DFT results

r2SCAN predicts that grain-boundary Ag in bcc Mo, S3 (112)[1-10] symmetric tilt boundary (0.73 nm² per solute atom) (remark: not checked against measurements) has an E(solute at its most stable site on either fracture surface) − E(solute on a substitutional site in bulk Mo) of -2.24 eV.